[HSE] CrPd4 [I4/m], (110) surface, 4.3 Å film (remark: not the ground state): density of states within about 0.2 eV of the Fermi level = 0.324 states/eV per atom, spin polarisation near the Fermi level = 55.90 %, largest spin moment on one atom = 3.585 μB